Calculated properties

We ran r2SCAN on an O atom (bonded to 1 In, 2 Ga and 1 Zn; to 1 In and 2 Ga without the defect; 3.59 Å from the defect) at interstitial H (charge -1; as a hydroxyl; nearest metals Zn at 2.5 Å, Ga at 2.6 Å, Ga at 2.6 Å, Zn at 2.7 Å and In at 3.0 Å) in a-InGaZnO$_4$ (remark: not checked against measurements; a learned potential made the glass; it may ionize in a larger cell; metals trap two of the electrons, and in HSE06 such forms are almost never as stable as charge +1; includes a lasting rearrangement of the glass; without the cell's charged background, about 0.2 eV higher per unit of positive charge; with the core hole its sign may differ) and found that its O 1s binding energy shift in the initial-state approximation, relative to the O mean in the pristine film is -0.49 eV and its change in the atom's initial-state O 1s binding energy on introducing the defect is -0.20 eV.
When an O atom (bonded to 2 In, 1 Ga and 1 Zn; 2.74 Å from the defect) at an O vacancy holding two H (charge +2; as one H on metal and a hydroxyl; the missing O was bonded to 3 In and 1 Ga; nearest metals In at 2.2 Å, In at 2.2 Å, In at 2.3 Å, Ga at 2.4 Å and In at 3.1 Å) in amorphous In-Ga-Zn oxide (In:Ga:Zn = 4:1:1) is calculated with r2SCAN (remark: not checked against measurements; a learned potential made the glass; without the cell's charged background, about 0.2 eV higher per unit of positive charge; with the core hole its sign may differ), the O 1s binding energy shift in the initial-state approximation, relative to the O mean in the pristine film is 0.64 eV and the change in the atom's initial-state O 1s binding energy on introducing the defect is 0.65 eV.
We ran r2SCAN on an O atom (bonded to 2 In and 1 Zn; 3.45 Å from the defect) at an O vacancy (charge +2; the missing O was bonded to 3 In and 1 Zn; nearest metals In at 2.1 Å, Zn at 2.1 Å, In at 2.3 Å, In at 2.7 Å and In at 3.3 Å) in amorphous In-Ga-Zn oxide (In:Ga:Zn = 2:1:2) (remark: not checked against measurements; a learned potential made the glass; without the cell's charged background, about 0.2 eV higher per unit of positive charge; with the core hole its sign may differ) and found that its O 1s binding energy shift in the initial-state approximation, relative to the O mean in the pristine film is -0.28 eV and its change in the atom's initial-state O 1s binding energy on introducing the defect is 0.36 eV.
When the model's only O atom bonded to two Si and one Al in the amorphous Al2SiO5 in a stack of Al$_2$SiO$_5$ on (0001)-oriented GaN is calculated with PBEsol on HSE06 geometries (remark: atoms' shifts narrowly missed their lab check; one small model of the interface), the O 1s ΔBE (initial state) vs. the a-Al$_2$SiO$_5$ interior average is 0.02 eV.
We ran r2SCAN on an O atom (bonded to 3 In and 1 Ga; 3.69 Å from the defect) at interstitial H (charge +1; as a hydroxyl; nearest metals Ga at 2.4 Å, In at 2.5 Å, Ga at 2.5 Å, In at 2.5 Å and In at 2.6 Å) in In-Ga-O in the amorphous phase (In:Ga at. ratio 3:1) (remark: not checked against measurements; a learned potential made the glass; the structure isn't a minimum in HSE06; without the cell's charged background, about 0.2 eV higher per unit of positive charge; with the core hole its sign may differ) and found that its O 1s binding energy shift in the initial-state approximation, relative to the O mean in the pristine film is -0.26 eV and its change in the atom's initial-state O 1s binding energy on introducing the defect is 0.04 eV.
We ran r2SCAN on an O atom (bonded to 3 Ga; 3.56 Å from the defect) at an O vacancy holding two H (charge +2; as one H on metal and a hydroxyl; the missing O was bonded to 3 Ga; nearest metals Ga at 1.8 Å, Ga at 1.9 Å, Ga at 2.2 Å, Ga at 2.8 Å and Ga at 2.9 Å) in a-Ga$_2$O$_3$ (remark: not checked against measurements; a learned potential made the glass; without the cell's charged background, about 0.2 eV higher per unit of positive charge; with the core hole its sign may differ) and found that its O 1s binding energy shift in the initial-state approximation, relative to the O mean in the pristine film is -0.36 eV and its change in the atom's initial-state O 1s binding energy on introducing the defect is 0.18 eV.
When an O atom (neighbours Ga at 1.84 Å (which has 5 O), Zn at 1.99 Å (4 O), In at 2.20 Å (6 O), In at 2.52 Å (6 O); 3.57 Å from the defect) at interstitial H (charge -1; as H on metal; nearest metals Ga at 1.6 Å, Ga at 2.2 Å, Ga at 3.2 Å, Ga at 3.3 Å and In at 3.4 Å) in amorphous indium gallium zinc oxide with an atomic ratio of In:Ga:Zn = 1:4:1 is calculated with r2SCAN (remark: not checked against measurements; a learned potential made the glass; usually not the lowest form at this charge; includes a lasting rearrangement of the glass; without the cell's charged background, about 0.2 eV higher per unit of positive charge; with the core hole its sign may differ), the O 1s binding energy shift in the initial-state approximation, relative to the O mean in the pristine film is -0.34 eV and the change in the atom's initial-state O 1s binding energy on introducing the defect is -0.37 eV.
When an O atom (bonded to 1 In and 2 Ga; 2.61 Å from the defect) at interstitial H (charge +1; as a hydroxyl; nearest metals Ga at 2.4 Å, Ga at 2.4 Å, Ga at 2.7 Å, Ga at 2.8 Å and Ga at 3.0 Å) in In-Ga-O in the amorphous phase (In:Ga at. ratio 1:2) is calculated with r2SCAN (remark: not checked against measurements; a learned potential made the glass; includes a lasting rearrangement of the glass; without the cell's charged background, about 0.2 eV higher per unit of positive charge; with the core hole its sign may differ), the O 1s binding energy shift in the initial-state approximation, relative to the O mean in the pristine film is 0.12 eV and the change in the atom's initial-state O 1s binding energy on introducing the defect is -0.40 eV.
When an O atom (bonded to 3 Ga; 3.54 Å from the defect) at interstitial H (charge +1; as a hydroxyl; nearest metals Ga at 2.4 Å, Zn at 2.5 Å, Ga at 2.9 Å, In at 3.0 Å and In at 3.0 Å) in amorphous indium gallium zinc oxide with an atomic ratio of In:Ga:Zn = 1:3:2 is calculated with r2SCAN (remark: not checked against measurements; a learned potential made the glass; without the cell's charged background, about 0.2 eV higher per unit of positive charge; with the core hole its sign may differ), the O 1s binding energy shift in the initial-state approximation, relative to the O mean in the pristine film is 0.59 eV and the change in the atom's initial-state O 1s binding energy on introducing the defect is 0.05 eV.
When an O atom (bonded to 1 In, 1 Ga and 1 Zn; 3.77 Å from the defect) at interstitial H (charge +1; as a hydroxyl; nearest metals In at 2.6 Å, In at 2.7 Å, In at 2.7 Å, Zn at 2.9 Å and Ga at 3.0 Å) in amorphous In-Ga-Zn oxide (In:Ga:Zn = 3:1:2) is calculated with r2SCAN (remark: not checked against measurements; a learned potential made the glass; the structure isn't a minimum in HSE06; without the cell's charged background, about 0.2 eV higher per unit of positive charge; with the core hole its sign may differ), the O 1s binding energy shift in the initial-state approximation, relative to the O mean in the pristine film is -0.37 eV and the change in the atom's initial-state O 1s binding energy on introducing the defect is -0.08 eV.
We ran r2SCAN on an O atom (neighbours Ga at 1.86 Å (which has 4 O), Zn at 1.99 Å (4 O), Zn at 2.00 Å (4 O), Zn at 2.09 Å (4 O)) in Ga-Zn-O in the amorphous phase (Ga:Zn at. ratio 2:1) (melt-quench model no. 1, without defects) (remark: not checked against measurements; a learned potential made the glass) and found that its O 1s binding energy shift in the initial-state approximation, relative to the O mean in the pristine film is 0.16 eV.
We ran r2SCAN on an O atom (bonded to 2 In and 2 Zn; 2.66 Å from the defect) at an O vacancy holding two H (charge 0; as two H on metals; the missing O was bonded to 1 In and 3 Zn; nearest metals Zn at 1.9 Å, Zn at 1.9 Å, In at 2.1 Å, Zn at 2.2 Å and In at 3.6 Å) in amorphous indium gallium zinc oxide with an atomic ratio of In:Ga:Zn = 5:1:6 (remark: not checked against measurements; a learned potential made the glass; with the core hole its sign may differ) and found that its O 1s binding energy shift in the initial-state approximation, relative to the O mean in the pristine film is -0.17 eV and its change in the atom's initial-state O 1s binding energy on introducing the defect is -0.01 eV.
When an O atom (bonded to 2 In and 2 Ga; 3.63 Å from the defect) at interstitial H (charge +1; as a hydroxyl; nearest metals Ga at 2.4 Å, Ga at 2.5 Å, In at 2.5 Å, In at 2.6 Å and Ga at 3.1 Å) in amorphous In-Ga oxide (In:Ga = 1:1) is calculated with r2SCAN (remark: not checked against measurements; a learned potential made the glass; without the cell's charged background, about 0.2 eV higher per unit of positive charge; with the core hole its sign may differ), the O 1s binding energy shift in the initial-state approximation, relative to the O mean in the pristine film is -0.17 eV and the change in the atom's initial-state O 1s binding energy on introducing the defect is 0.04 eV.
When an O atom (bonded to 2 In and 1 Ga; to 3 In and 1 Ga without the defect; 2.21 Å from the defect) at an O vacancy (charge +2; the missing O was bonded to 3 In and 1 Ga; nearest metals Ga at 2.1 Å, In at 2.4 Å, In at 2.6 Å, Ga at 3.2 Å and In at 3.3 Å) in In-Ga-O in the amorphous phase (In:Ga at. ratio 2:1) is calculated with r2SCAN (remark: not checked against measurements; a learned potential made the glass; without the cell's charged background, about 0.2 eV higher per unit of positive charge; with the core hole its sign may differ), the O 1s binding energy shift in the initial-state approximation, relative to the O mean in the pristine film is 0.28 eV and the change in the atom's initial-state O 1s binding energy on introducing the defect is 0.38 eV.
We ran r2SCAN on an O atom (bonded to 4 Zn; 3.03 Å from the defect) at an O vacancy holding two H (charge +2; as one H on metal and a hydroxyl; the missing O was bonded to 1 In and 3 Zn; nearest metals Zn at 1.9 Å, Zn at 2.0 Å, Zn at 2.4 Å, In at 2.6 Å and Ga at 3.1 Å) in amorphous indium gallium zinc oxide with an atomic ratio of In:Ga:Zn = 1:1:4 (remark: not checked against measurements; a learned potential made the glass; without the cell's charged background, about 0.2 eV higher per unit of positive charge; with the core hole its sign may differ) and found that its O 1s binding energy shift in the initial-state approximation, relative to the O mean in the pristine film is -0.05 eV and its change in the atom's initial-state O 1s binding energy on introducing the defect is 0.16 eV.
When an O atom (bonded to 2 In and 2 Zn; 2.74 Å from the defect) at an O vacancy holding one H (charge -1; as H on metal; the missing O was bonded to 2 In and 1 Zn; nearest metals In at 1.6 Å, In at 1.8 Å, Zn at 2.3 Å, In at 3.2 Å and In at 3.3 Å) in In-Zn-O in the amorphous phase (In:Zn at. ratio 1:1) is calculated with r2SCAN (remark: not checked against measurements; a learned potential made the glass; the structure isn't a minimum in HSE06; it may ionize in a larger cell; metals trap two of the electrons, and in HSE06 such forms are almost never as stable as charge +1; without the cell's charged background, about 0.2 eV higher per unit of positive charge; with the core hole its sign may differ), the O 1s binding energy shift in the initial-state approximation, relative to the O mean in the pristine film is 0.08 eV and the change in the atom's initial-state O 1s binding energy on introducing the defect is 0.14 eV.